DFT results

AlFeB2O6 (R-3) / DFT-LDA (remark: not the ground state; doubtful) / hole eff. mass (directional harmonic avg.): 2.524 m_0
PdCuZn (I4mm, #107), lattice fixed to that of PdAuZn / HSE06 hybrid DFT / calculated electronic band gap: 0.0 eV
Ti2CoH2 (I4/mmm, #139) / GGA-PBEsol / bulk modulus K: 168 GPa
Rb2Li2CaZnSe4 (C222, #21), applied [010]–[001] shear of +2.25% / r2SCAN meta-GGA / wavenumber of the lowest-lying optical phonon at the Brillouin zone centre (negative if imaginary): 44.92 cm^-1 / average high-frequency dielectric constant: 4.022 / orientationally averaged refractive index in the long-wavelength limit: 2.005
ordered Sr2.5Ca0.5Ag2In (C2/m, #12) / PET-OMat-S (machine-learned potential) / formation enthalpy: -0.3 eV per atom
Sr2BaPbS4 (P2/m, #10) / rev-vdW-DF2 / calculated direct band gap: 2.472 eV
Zr2Ti4CuAgN2 (I4/mmm) / PET-MAD-S 1.6 (machine-learned potential) / Debye temperature from elastic wave velocities: 403.2 K
CuAl3P2Te2 (P-4m2, #115) / PET-OMat-S+D3(BJ) (machine-learned potential) / average volume per atom: 23 Å^3/atom
Zr2TaCN (C2, #5) / GGA-PBEsol / wavenumber of the lowest-lying optical phonon at the Brillouin zone centre (negative if imaginary): 130.1 cm^-1 / dimensionless electron–phonon coupling λel-ph: 0.289 / average distance an electron travels between collisions at 300 K: 6.951 nm
HfSnO4 (Cmmm, #65), (100) in-plane biaxial strain of -2.25% / r2SCAN meta-GGA / E_strain: 24.13 meV per atom / average in-plane stress (σxx + σyy)/2 (tensile > 0): -14.26 GPa
Sc2Mn2RuSn (C2/m, #12) / r2SCAN meta-GGA / average volume per atom: 17 Å^3/atom
CsLi3Br4 (Pm-3m) / GGA-PBEsol / average high-frequency dielectric constant: 3.047 / orientationally averaged refractive index in the long-wavelength limit: 1.746 / birefringence Δn (ne − no): 0.000